Calculated properties

When O2 adsorbed on bare α-quartz SiO2(0001), closed by siloxane bridges (coverage 0.70 per nm², intact) is calculated with RPBE-D3//r²SCAN+rVV10 (remark: not checked against measurements), the E_ads (negative for stable adsorption) is -0.10 eV.

When IrF3 on the (111) surface of iridium is calculated with RPBE//rev-vdW-DF2 (remark: the same calculation in rev-vdW-DF2 missed its lab check), the adsorption energy (negative values indicate binding) is -2.99 eV and the formation energy (reference species: Ir(s), HF(g), H2(g)) is 1.93 eV.

We ran HSE06-D3//r²SCAN+rVV10 on H2O2 adsorbed on hydroxylated m-HfO2(-111), 2.3 terminal + 2.3 bridging OH nm⁻² (coverage 0.76 per nm², intact) (remark: not checked against measurements) and found that its E_ads (negative for stable adsorption) is -1.45 eV.

We ran r²SCAN+rVV10//rev-vdW-DF2 on Ru(CH2CHCH2)2(cod) adsorbed on Ru(0001) (cod: 1,5-cyclooctadiene) (remark: the same calculation in rev-vdW-DF2 missed its lab check) and found that its adsorption energy (negative values indicate binding) is -1.88 eV and its formation energy (reference species: Ru(s), CH4(g), H2(g)) is 14.36 eV.

We ran RPBE//rev-vdW-DF2 on CH2NH adsorbed on IrAl(110) exposing both Al and Ir atoms (remark: the same calculation in rev-vdW-DF2 missed its lab check) and found that its adsorption energy (negative values indicate binding) is -0.83 eV and its formation energy relative to CH4(g), NH3(g) and H2(g) is 1.63 eV.

When CH3OH adsorbed on Rh(211) is calculated with optB88-vdW//rev-vdW-DF2 (remark: the same calculation in rev-vdW-DF2 missed its lab check), the adsorption energy (negative values indicate binding) is -0.85 eV and the formation energy relative to CH4(g), H2O(g) and H2(g) is 0.30 eV.

We ran rev-vdW-DF2 on SiFI3 adsorbed on CoSi(100) exposing both Co and Si atoms (remark: this method missed its lab check) and found that its adsorption energy (negative values indicate binding) is -2.84 eV and its ΔE_form (ref. HF(g), SiH4(g), HI(g), H2(g)) is -6.01 eV.

When SiMe3(NHSiMe3) adsorbed on bare Ge(100), with buckled dimers (p(2×2)) (coverage 0.78 per nm², intact) is calculated with r²SCAN+rVV10 (remark: this method missed its lab check), the E_ads (negative for stable adsorption) is -0.84 eV.